* GaAlS3 [#9]: r2SCAN percent expansion of the a axis for 1% volume expansion 0.46, relative change in lattice constant b (%) for a volume expansion of 1% 0.37, percent c-axis strain at 1% volumetric strain 0.18
* X1-holmium oxyorthosilicate: r2SCAN percent expansion of the a axis for 1% volume expansion 0.41, relative change in lattice constant b (%) for a volume expansion of 1% 0.19, percent c-axis strain at 1% volumetric strain 0.34
* LiPd [P-6m2]: r2SCAN percent expansion of the a axis for 1% volume expansion 0.26, percent c-axis strain at 1% volumetric strain 0.49
* NiAs-type baria [#194]: r2SCAN percent expansion of the a axis for 1% volume expansion 0.36, percent c-axis strain at 1% volumetric strain 0.28